DFT results

When Pb2GeSiTe8 [C2/m] is calculated with HSE06, the volume per atom is 35 Å^3/atom.
When IrRhSnTi [I-4m2] is calculated with optB86b-vdW, the volume per atom is 16 Å^3/atom.